Simulation summary

triclinic Tl2Ni3Fe3Te6 [P1]; r2SCAN meta-GGA; ρ 7.50 g/cm³; E_coh 3.44 eV per atom; N(E_F) 0.281 per eV per atom
rhombohedral copper monosulfide [R-3m], (0001) surface; the study of adsorption in HSE06 (starting from r²SCAN's structures); DFT-HSE06 adsorption energy of atomic hydrogen 0.00 eV
trigonal Ti2ReCoNiGa [P3m1]; r2SCAN meta-GGA; shear modulus G 95 GPa; E-modulus 246 GPa
Ca3WO6 [P21/c], (100) surface; r2SCAN meta-GGA; surface energy σ 1.15 J m⁻²
orthorhombic cadmium silicon phosphide [Pna2_1]; r²SCAN+rVV10; ρ 3.99 g/cm³; signed distance to the hull of all other phases (positive above) -118 meV per atom; E_coh 3.59 eV per atom [lab value: CdSiP2 (chalcopyrite, I-42d): density 4 g/cm³]
antiperovskite Mg3BiN; r2SCAN meta-GGA; total magnetic moment per atom 0.00 μB per atom
tetragonal Y2NiSb2 [I-42d], (100) surface, no spin; r²SCAN+rVV10; surface energy σ 1.10 J m⁻²
cubic V7Te [Pm-3]; r2SCAN meta-GGA; B_0 182 GPa
orthorhombic KCu2BS3 [Pnma], (011) surface; r²SCAN+rVV10; ionization potential (IP) 4.36 eV
NiWN2 [P63/mmc]; r2SCAN meta-GGA; ρ 11.81 g/cm³; signed distance to the hull of all other phases (positive above) 94 meV per atom; E_coh 5.81 eV per atom; N(E_F) 0.02 per eV per atom
orthorhombic K2HfO3 [Immm]; r²SCAN+rVV10, from the elastic constants; longitudinal elastic wave velocity of the polycrystalline aggregate 4.73 km s⁻¹; shear-wave speed in the polycrystal 2.35 km s⁻¹; Debye characteristic temperature from elastic data 258 K
Sc3Mo8N16 [P63/mmc]; r2SCAN meta-GGA; B_0 293 GPa
orthorhombic BaHfN2 [Pna2_1]; r2SCAN meta-GGA; total magnetic moment per atom 0.00 μB per atom
monoclinic VMoAl3Si [Pc]; GGA-PBEsol; average volume per atom 14.4 A^3/atom
tetragonal BiHgO2I [P4mm]; r²SCAN+D4; ρ 8.09 g/cm³
orthorhombic Ge5As4 [Pnma]; r2SCAN meta-GGA; heat of formation -0.03 eV per atom
B2 ScCo; r²SCAN, from the Fermi surface; average unscreened plasma frequency 3.52 eV
orthorhombic Ba2SnP2Te [Pnma]; r²SCAN+rVV10; shear modulus G 12 GPa; E-modulus 31 GPa
half-Heusler titanium cobalt antimonide [F-43m], (331) surface, no spin; r²SCAN+rVV10 (remark: may be polar); surface energy σ 2.33 J m⁻²
orthorhombic Ba3AlO3NHF [Pnma], (011) surface; band alignment in G0W0 (on r²SCAN's bands) (remark: about 1.3 eV more on a face of like energy); ionisation potential of the most stable crystal face from one-shot GW 4.20 eV; electron affinity from one-shot GW -1.42 eV
orthorhombic Ca2ZrO4 [Pbam]; r2SCAN meta-GGA; total magnetic moment per atom 0.00 μB per atom
Ru5ZnAl7 [P4/nmm]; r2SCAN meta-GGA; mean E_vac for a set of vacancies 1.91 eV
monoclinic Pt2Sb3Te [Pm]; r²SCAN+rVV10; ρ 10.13 g/cm³; signed distance to the hull of all other phases (positive above) 45 meV per atom; E_coh 4.32 eV per atom; N(E_F) 0.32 per eV per atom
monoclinic HfW3Cl10 [C2/m]; r²SCAN+rVV10; heat of formation -1.37 eV per atom